First-principles data

Si: silicon with 1 As and 1 B added, and 3 Si removed, structure e0d83f; PBEsol; energy from the start -0.27 eV
HfO2: monoclinic HfO2 with 1 C and 1 F added, and 3 O removed, in charge state −1, structure b2dfec; PBEsol; energy from the start 0.31 eV